{"compound": "Nb-Rh compound Nb2Rh3", "space_group": "I4/mmm, #139", "method": "GGA-PBEsol", "electronic density of states near the Fermi level (within about 0.2 eV) [states/eV per atom]": 0.822}
{"compound": "In3PAs2", "space_group": "P4/mmm, #123", "method": "GGA-PBEsol", "remark": "doubtful: the cell's symmetry or starting geometry may have kept it from a lower structure", "electronic density of states near the Fermi level (within about 0.2 eV) [states/eV per atom]": 0.472}
{"compound": "bcc Cu", "method": "HSE03", "electronic density of states near the Fermi level (within about 0.2 eV) [states/eV per atom]": 0.257, "average v_F [10⁵ m/s]": 13.39, "structural energy difference ΔE relative to the fcc phase [meV/atom]": 45.65}
{"compound": "Ca2Ni4AgBi3", "space_group": "P-4m2", "system": "on the lattice of Ca2Ni4AgSb3", "method": "r²SCAN", "remark": "doubtful", "electronic density of states near the Fermi level (within about 0.2 eV) [states/eV per atom]": 0.493}
{"compound": "PtCuNi", "space_group": "P3m1", "method": "r²SCAN", "electronic density of states near the Fermi level (within about 0.2 eV) [states/eV per atom]": 0.781, "spin polarization near the Fermi level [%]": -49.84, "maximum site-projected spin moment [μB]": 1.024}
{"compound": "Si4CSn3", "space_group": "Pmm2, #25", "system": "+2% (001) biaxial strain, out-of-plane dimension fixed", "method": "SCAN", "electronic density of states near the Fermi level (within about 0.2 eV) [states/eV per atom]": 0.108}
{"compound": "Na-Sn-Bi compound NaSnBi", "space_group": "P63mc, #186", "system": "using the NaSnSb cell parameters", "method": "WC", "electronic density of states near the Fermi level (within about 0.2 eV) [states/eV per atom]": 0.126}
{"compound": "cubic NbC", "method": "r²SCAN", "electronic density of states near the Fermi level (within about 0.2 eV) [states/eV per atom]": 0.360, "average v_F [10⁵ m/s]": 8.285, "Hill shear modulus [GPa]": 206.8, "Young's modulus (Voigt–Reuss–Hill average) [GPa]": 507.8, "single-crystal elastic constant C11 [GPa]": 659.7, "single-crystal elastic constant C12 [GPa]": 136.7, "experiment": "shear modulus = 188 GPa (B1, 300 K), Young's modulus = 580 GPa, C11 = 620 GPa (rock salt, single crystal), C12 = 200 GPa (rock salt, single crystal)"}
{"compound": "calcium palladium phosphide (CaPdP)", "space_group": "P63/mmc, #194", "system": "using the SrPdP cell parameters", "method": "HSE", "electronic density of states near the Fermi level (within about 0.2 eV) [states/eV per atom]": 0.335}
{"compound": "Lu2WMo", "space_group": "P4mm", "method": "BEEF-vdW", "electronic density of states near the Fermi level (within about 0.2 eV) [states/eV per atom]": 0.809, "average v_F [10⁵ m/s]": 3.378}
{"compound": "titanium niobium molybdenum silicide (Ti2NbMoSi4)", "space_group": "Pmmm, #47", "method": "GGA-PBEsol", "electronic density of states near the Fermi level (within about 0.2 eV) [states/eV per atom]": 0.545}
{"compound": "rubidium potassium mercury antimonide (RbKHgSb)", "space_group": "F-43m, #216", "method": "LAK", "electronic density of states near the Fermi level (within about 0.2 eV) [states/eV per atom]": 0.561, "average v_F [10⁵ m/s]": 3.451}
{"compound": "Sr-Ni-Ag compound Sr2Ni3Ag4", "space_group": "Fmmm, #69", "method": "HSE", "electronic density of states near the Fermi level (within about 0.2 eV) [states/eV per atom]": 0.305}
{"compound": "V-Ir-Co compound VIr4Co3", "space_group": "I4/mmm, #139", "method": "r²SCAN", "remark": "doubtful", "electronic density of states near the Fermi level (within about 0.2 eV) [states/eV per atom]": 0.809, "spin polarization near the Fermi level [%]": -14.33, "Hill shear modulus [GPa]": 146.8, "Young's modulus (Voigt–Reuss–Hill average) [GPa]": 357.4, "single-crystal elastic constant C11 [GPa]": 369.1, "single-crystal elastic constant C12 [GPa]": 172.0}
{"compound": "Mo-Ru-Ni compound Mo4Ru3Ni3", "space_group": "P3m1, #156", "method": "optPBE-vdW", "electronic density of states near the Fermi level (within about 0.2 eV) [states/eV per atom]": 1.240}
{"compound": "SmRhP", "space_group": "I41md", "method": "GGA-PBEsol", "electronic density of states near the Fermi level (within about 0.2 eV) [states/eV per atom]": 3.448, "spin polarization near the Fermi level [%]": 83.57, "maximum site-projected spin moment [μB]": 5.446}
{"compound": "Au-In-Ga compound Au2InGa2", "space_group": "P63/mmc, #194", "system": "+2% strain applied along the [0001] axis", "method": "optB86b-vdW", "electronic density of states near the Fermi level (within about 0.2 eV) [states/eV per atom]": 0.343, "energy relative to the unstrained structure [meV/atom]": 2.640, "axial stress under uniaxial loading (tensile positive) [GPa]": 2.127}
{"compound": "NbPt2Ni", "space_group": "I4/mmm", "system": "on the lattice of HfPt2Ni", "method": "PBEsol+SOC", "electronic density of states near the Fermi level (within about 0.2 eV) [states/eV per atom]": 0.521, "maximum site-projected spin moment [μB]": 0.000}
{"compound": "vanadium hafnium tantalum silicide (VHf2TaSi4)", "space_group": "Pmmm, #47", "system": "at a pressure of 12 GPa", "method": "GGA-PBEsol", "electronic density of states near the Fermi level (within about 0.2 eV) [states/eV per atom]": 0.460}
{"compound": "Y-Fe-Sn compound Y3FeSn", "space_group": "Pm-3m, #221", "method": "PBEsol+SOC", "electronic density of states near the Fermi level (within about 0.2 eV) [states/eV per atom]": 0.803}
{"compound": "lanthanum nickel copper germanide (La2NiCuGe4)", "space_group": "Amm2, #38", "method": "DFT-LDA", "electronic density of states near the Fermi level (within about 0.2 eV) [states/eV per atom]": 0.355}
{"compound": "manganese cobalt silicide (Mn2CoSi)", "space_group": "F-43m, #216", "method": "DFT-LDA", "remark": "doubtful", "electronic density of states near the Fermi level (within about 0.2 eV) [states/eV per atom]": 0.858, "average v_F [10⁵ m/s]": 1.248, "spin polarization near the Fermi level [%]": 92.62, "maximum site-projected spin moment [μB]": 2.673}
{"compound": "La-Pt-Pd-In compound LaPtPdIn2", "space_group": "P4/nmm, #129", "system": "applied [110]–[001] shear of +1.5%", "method": "GGA-PBEsol", "remark": "doubtful", "electronic density of states near the Fermi level (within about 0.2 eV) [states/eV per atom]": 0.685}
{"compound": "Mg3YLu2Ir2Au", "space_group": "Amm2, #38", "method": "DFT-LDA", "electronic density of states near the Fermi level (within about 0.2 eV) [states/eV per atom]": 0.583}